First-principles data

r2SCAN with spin–orbit coupling gives HfPtAl (P-62c) (r2SCAN structure) a Sharvin conductance per unit area through the (0001) plane of 0.283 ×10¹⁵ S/m², a Sharvin conductance per unit area through the (10-10) plane of 0.138 ×10¹⁵ S/m², a Sharvin conductance per unit area through the (11-20) plane of 0.139 ×10¹⁵ S/m² and a Sharvin conductance per unit area through the (10-11) plane of 0.220 ×10¹⁵ S/m².